First-principles data

According to r2SCAN+rVV10, NH4In8(PH4)I10 (P1) has a compression modulus of 15 GPa.

At the r2SCAN+rVV10 level, RuAs4 (P21/c) shows a compression modulus of 124 GPa.

According to DFT (r2SCAN), Bi2ZnO6 (P4_2/mnm) has a compression modulus of 148 GPa.

At the DFT (r2SCAN) level, Hf3ZrO8 (P-1) shows a compression modulus of 236 GPa.

According to r2SCAN+rVV10, HgIn4P4S (R3m) has a compression modulus of 69 GPa.

According to r2SCAN+rVV10, Ta3N4 (I-4m2) has a compression modulus of 323 GPa.

According to r2SCAN+rVV10, MoFeSi (F-43m) has a compression modulus of 240 GPa.

According to DFT (r2SCAN), MnCoNi2 (P4/mmm) has a compression modulus of 174 GPa.

At the DFT (r2SCAN) level, Dy4Mg2ZrGeO12 (P-1) shows a compression modulus of 171 GPa.

According to r2SCAN+rVV10, BiSeCl (Pnma) has a compression modulus of 24 GPa.

At the r2SCAN+D4 level, BiSc2Te3 (P-3m1) shows a compression modulus of 25 GPa.

At the r2SCAN+rVV10 level, Sr9Cd4Bi8Te (Pbam) shows a compression modulus of 35 GPa.

According to DFT (r2SCAN), Ir5Al3 (P4/mmm) has a compression modulus of 268 GPa.

According to DFT (r2SCAN), Sc2Sn3TeO12 (Cmmm) has a compression modulus of 196 GPa.

At the r2SCAN+D4 level, shcherbinaite (V2O5) shows a compression modulus of 74 GPa. Measurements on it find a bulk modulus of 50 GPa.

At the DFT (r2SCAN) level, BaRe2O8 (P-3) shows a compression modulus of 9 GPa.

At the r2SCAN+rVV10 level, Ge3Te2Se (Pnma) shows a compression modulus of 26 GPa.

According to DFT (r2SCAN), Sc5As4Se (I4/m) has a compression modulus of 92 GPa.

At the DFT (r2SCAN) level, Sc4Ga4Ti7GeNb4Sb4O48 (Cm) shows a compression modulus of 199 GPa.

According to r2SCAN+U, Ba2Fe2GeO7 (P2_1) has a compression modulus of 83 GPa.

At the DFT (r2SCAN) level, MgCoO2 (P3m1) shows a compression modulus of 144 GPa.

At the DFT (r2SCAN) level, CaPtRh2O6 (Cmmm) shows a compression modulus of 206 GPa.

According to r2SCAN+rVV10, TaRu3C (Pm-3m) has a compression modulus of 320 GPa.

According to r2SCAN+D4, Sb2As4Te3 (P-3m1) has a compression modulus of 41 GPa.

At the DFT (r2SCAN) level, LaAg4Cd7 (I-4) shows a compression modulus of 74 GPa.

At the DFT (r2SCAN) level, GdYAl2O6 (Pmn21) shows a compression modulus of 207 GPa.

According to DFT (r2SCAN), CuBSeS (Cc) has a compression modulus of 109 GPa.

According to DFT (r2SCAN), Y3InN2 (P63/mmc) has a compression modulus of 107 GPa.

According to r2SCAN+rVV10, AgSbTe2 (R3m) has a compression modulus of 48 GPa. In experiments on AgSbTe2 (Fm-3m), the bulk modulus is 45 GPa.

According to DFT (r2SCAN), CsNiCuP2 (P4/nmm) has a compression modulus of 43 GPa.

At the r2SCAN+U level, Sr2WO5 (P2_12_12_1) shows a compression modulus of 94 GPa.

At the r2SCAN+rVV10 level, InSnBi (R3m) shows a compression modulus of 51 GPa.